SiTi [Pnma], interstitial He diffusion by PBEsol on rescaled r2SCAN geometries (remark: not checked against measurements) => classical energy barrier to three-dimensional migration (no ZPE) 0.99 eV, activation energy for three-dimensional migration including r2SCAN zero-point energy 1.02 eV
Ni₃Si [Pm3̄m], interstitial S diffusion by PBEsol on rescaled r2SCAN geometries (remark: not checked against measurements; the small cell strains the interstitial, raising its energy; the small cell strains the saddle, raising its energy; one hop wasn't confirmed by a DFT saddle, so a barrier may be higher) => classical energy barrier to three-dimensional migration (no ZPE) 0.48 eV, activation energy for three-dimensional migration including r2SCAN zero-point energy 0.46 eV
Co [P63/mmc], He migration by the interstitial mechanism, ferromagnetic by PBEsol on rescaled RPBE geometries (remark: not checked against measurements) => classical energy barrier to three-dimensional migration (no ZPE) 0.18 eV, activation energy for three-dimensional migration including RPBE zero-point energy 0.16 eV
AlCV₂ [P6₃/mmc], interstitial N diffusion by r2SCAN+rVV10 on rescaled r2SCAN geometries (remark: not checked against measurements) => classical energy barrier to three-dimensional migration (no ZPE) 3.94 eV, activation energy for three-dimensional migration including r2SCAN zero-point energy 3.94 eV
Ti2N [P42/mnm], He migration by the interstitial mechanism by r2SCAN+rVV10 on rescaled r2SCAN geometries (remark: not checked against measurements; in at least one functional the barrier is too small to resolve) => classical energy barrier to three-dimensional migration (no ZPE) 0.52 eV, activation energy for three-dimensional migration including r2SCAN zero-point energy 0.56 eV
Cu [Fm3̄m], interstitial Br diffusion, Br kicks out Cu and takes its lattice site en route by r2SCAN (remark: not checked against measurements; the small cell strains the interstitial, raising its energy; the small cell strains the saddle, raising its energy; one hop wasn't confirmed by a DFT saddle, so a barrier may be higher) => classical energy barrier to three-dimensional migration (no ZPE) 0.39 eV, ZPE-corrected migration barrier for 3D diffusion 0.37 eV
B₂Nb [P6/mmm], interstitial F diffusion by RPBE on rescaled r2SCAN geometries (remark: not checked against measurements; the real crystal is probably full of vacancies, unlike this ideal one) => classical energy barrier to three-dimensional migration (no ZPE) 0.93 eV, activation energy for three-dimensional migration including r2SCAN zero-point energy 0.90 eV
B₂Ta [P6/mmm], interstitial C diffusion by PBEsol on rescaled r2SCAN geometries (remark: not checked against measurements; the real crystal is probably full of vacancies, unlike this ideal one) => classical energy barrier to three-dimensional migration (no ZPE) 0.77 eV, activation energy for three-dimensional migration including r2SCAN zero-point energy 0.72 eV
O₂Ru [P4₂/mnm], interstitial C diffusion by r2SCAN+rVV10 on rescaled r2SCAN geometries (remark: not checked against measurements; run without spin, though r2SCAN would give the crystal moments; one hop wasn't confirmed by a DFT saddle, so a barrier may be higher) => classical energy barrier to three-dimensional migration (no ZPE) 1.41 eV, activation energy for three-dimensional migration including r2SCAN zero-point energy 1.37 eV
Pt [Fm3̄m], interstitial S diffusion by RPBE on rescaled r2SCAN geometries (remark: not checked against measurements; run without spin, though r2SCAN would give the crystal moments; the small cell strains the interstitial, raising its energy; the small cell strains the saddle, raising its energy) => classical energy barrier to three-dimensional migration (no ZPE) 0.85 eV, activation energy for three-dimensional migration including r2SCAN zero-point energy 0.82 eV
Al₃Ti [I4/mmm], interstitial He diffusion by RPBE on rescaled r2SCAN geometries (remark: not checked against measurements) => classical energy barrier to three-dimensional migration (no ZPE) 0.88 eV, activation energy for three-dimensional migration including r2SCAN zero-point energy 0.85 eV
Pd [Fm3̄m], interstitial Ar diffusion, stable configuration: substitutional Ar on the Pd sublattice plus the ejected Pd atom by PBEsol on rescaled r2SCAN geometries (remark: not checked against measurements; run without spin, though r2SCAN would give the crystal moments; the small cell strains the interstitial, raising its energy; the small cell strains the saddle, raising its energy; a lower path may have been missed; reaching this path from the most stable site may cost more) => classical energy barrier to three-dimensional migration (no ZPE) 0.06 eV, activation energy for three-dimensional migration including r2SCAN zero-point energy 0.04 eV
Si₂V [P6₂22], interstitial Br diffusion, stable configuration: substitutional Br on the Si sublattice plus the ejected Si atom by r2SCAN+rVV10 on rescaled r2SCAN geometries (remark: not checked against measurements; the lowest interstitial has a host atom off its site, which may take a high barrier to reach; in the undisturbed crystal it would dissolve less, bind to vacancies much more strongly and perhaps move faster; the small cell strains the saddle, raising its energy) => classical energy barrier to three-dimensional migration (no ZPE) 1.87 eV, activation energy for three-dimensional migration including r2SCAN zero-point energy 1.87 eV
Mo3Al [Pm-3n], C migration by the interstitial mechanism by PBEsol on rescaled r2SCAN geometries (remark: not checked against measurements) => classical energy barrier to three-dimensional migration (no ZPE) 0.61 eV, activation energy for three-dimensional migration including r2SCAN zero-point energy 0.58 eV
CTa [Fm3̄m], interstitial I diffusion, stable configuration: substitutional I on the C sublattice plus the ejected C atom by r2SCAN (remark: not checked against measurements; the small cell strains the interstitial, raising its energy; the small cell strains the saddle, raising its energy; a lower path may have been missed) => classical energy barrier to three-dimensional migration (no ZPE) 5.31 eV, ZPE-corrected migration barrier for 3D diffusion 5.30 eV
NbN [P-6m2], O migration by the interstitial mechanism by PBEsol on rescaled r2SCAN geometries (remark: not checked against measurements; a lower path may have been missed) => classical energy barrier to three-dimensional migration (no ZPE) 3.68 eV, activation energy for three-dimensional migration including r2SCAN zero-point energy 3.63 eV
MoN [Pnma], interstitial He diffusion by r2SCAN (remark: not checked against measurements) => classical energy barrier to three-dimensional migration (no ZPE) 1.70 eV, ZPE-corrected migration barrier for 3D diffusion 1.67 eV
Al₂Au [Fm3̄m], interstitial S diffusion, stable configuration: substitutional S on the Au sublattice plus the ejected Au atom by r2SCAN+rVV10 on rescaled r2SCAN geometries (remark: not checked against measurements; the lowest interstitial has a host atom off its site, which may take a high barrier to reach; in the undisturbed crystal it would dissolve less, bind to vacancies more strongly and perhaps move faster) => classical energy barrier to three-dimensional migration (no ZPE) 0.82 eV, activation energy for three-dimensional migration including r2SCAN zero-point energy 0.83 eV
NTa [P6̄2m], interstitial He diffusion by r2SCAN (remark: not checked against measurements) => classical energy barrier to three-dimensional migration (no ZPE) 2.69 eV, ZPE-corrected migration barrier for 3D diffusion 2.74 eV